| Formula | System | Method | Remark | Isotropic ⁶⁷Zn hyperfine coupling [MHz] | Principal ⁶⁷Zn hyperfine value (smallest in size) [MHz] | Principal ⁶⁷Zn hyperfine value (middle in size) [MHz] | Principal ⁶⁷Zn hyperfine value (largest in size) [MHz] |
|---|---|---|---|---|---|---|---|
| low-density a-InGaZnO₄ model with ρ = 5.24 g·cm⁻³ | Zn atom (neighbours O at 1.97, 1.98 and 1.99 Å; nearest metal Ga at 2.89 Å; 1.79 Å from the defect) at an O vacancy holding one H (charge 0; as H on metal; the missing O was bonded to 1 Ga and 2 Zn; nearest metals Ga at 1.7 Å, Zn at 1.8 Å, Zn at 1.8 Å, In at 3.1 Å and Zn at 3.5 Å) | HSE06 on r2SCAN geometries | not checked against measurements; a learned potential made the glass; it may ionize in a larger cell; the isotropic part lacks core polarization; this form is never the stable one in HSE06 | 282 | 273 | 274 | 299 |